Computed values

According to r2SCAN+rVV10, Sb_6 cluster on monolayer MoSe₂ (lowest heaped or upright form) has a r_min(Sb-Sb) within the cluster of 2.85 Å, a min. distance to a surface selenium atom of 3.66 Å, a q_B(cluster) of 0.12 e, a net spin magnetization of the cluster by Hirshfeld partitioning of 0.0 Bohr magnetons and an adhesion energy relative to the free cluster frozen in its supported geometry (positive = bound) of 0.91 eV.